DFT results

compound & symmetry & case & functional & remark & activation energy of diffusion at a fixed vacancy concentration [eV] \\
\hline
IrSi & Pnma & vacancy-mediated migration of Al, at a Si lattice site with a paired Si vacancy, cell axes ordered b < a < c & RPBE on r2SCAN geometries & the same calculation in r2SCAN missed its lab check & 0.95 \\
HfB$_2$ & P6/mmm & vacancy-mediated migration of Cr, occupying the Hf lattice site, associated with a missing Hf atom & RPBE on r2SCAN geometries & the same calculation in r2SCAN missed its lab check; may not be converged with the cell's size & 5.15 \\
HfN & Fm$\bar{3}$m & vacancy-mediated migration of Pd, occupying the N lattice site, associated with a missing N atom & DFT (r2SCAN) & this method missed its lab check & 3.26 \\
PtAl$_2$ & Fm$\bar{3}$m & vacancy-mediated migration of Cd, occupying the Al lattice site, associated with a missing Al atom & RPBE on r2SCAN geometries & the same calculation in r2SCAN missed its lab check & 0.71 \\
RuSi & Pm$\bar{3}$m & vacancy-mediated migration of Au, occupying the Si lattice site, associated with a missing Si atom & PBEsol on r2SCAN geometries & the same calculation in r2SCAN missed its lab check; may not be converged with the cell's size & 2.44 \\
ScAl & Pm$\bar{3}$m & vacancy-mediated migration of In, begun from In on an Sc site and an Sc vacancy, lowest pair configuration with In relocated to an Al site & RPBE on r2SCAN geometries & the same calculation in r2SCAN missed its lab check; the whole cell distorts, so it may depend on the cell's size; an upper bound & 1.14 \\
Ru$_2$Al$_3$ & I4/mmm & vacancy-mediated migration of Rh, begun from Rh on an Al site and an Al vacancy, lowest pair configuration with Rh relocated to an Ru site & RPBE on r2SCAN geometries & the same calculation in r2SCAN missed its lab check; an upper bound & 0.64 \\
TaN & P$\bar{6}$2m & vacancy-mediated migration of Hf, occupying the Ta lattice site, associated with a missing Ta atom & RPBE on r2SCAN geometries & the same calculation in r2SCAN missed its lab check; may not be converged with the cell's size & 3.59 \\
TiSi$_2$ & Cmcm & vacancy-mediated migration of Pd, Si-site substitution plus Si vacancy, a < c < b cell convention & DFT (r2SCAN) & this method missed its lab check & 1.41 \\
ZrN & Fm-3m & Y migration by the vacancy mechanism, on Zr's site, paired with a vacancy of Zr & optB86b-vdW on r2SCAN geometries & the same calculation in r2SCAN missed its lab check & 4.41 \\
VN & P$\bar{6}$m2 & vacancy-mediated migration of Zn, occupying the V lattice site, associated with a missing V atom & PBEsol on r2SCAN geometries & the same calculation in r2SCAN missed its lab check; a structure wasn't relaxed in its final electronic state & 2.27 \\